[DFT-HSE06] near-interface N_O in an a-HfO2/a-In3GaZn2O8 stack, 6.4 Å into the amorphous In3GaZn2O8 from interface 1 (remark: one site in one model; shallow levels aren't counted; includes a wider rearrangement of the stack): stable charge state at the a-In3GaZn2O8 VBM = 3 e, stable charge state at the CBM of amorphous In3GaZn2O8 = -1 e
[HISS] V_O near the a-Al2O3/a-In3GaZn2O8 interface, 2.6 Å into the amorphous In3GaZn2O8 from interface 1, at a site bonded to 3 In + 1 Zn (remark: one site in one model; shallow levels aren't counted; the defect moves or rebonds away from this site; a lower structure may be missing): stable charge state at the a-In3GaZn2O8 VBM = 2 e, stable charge state at the CBM of amorphous In3GaZn2O8 = 0.00 e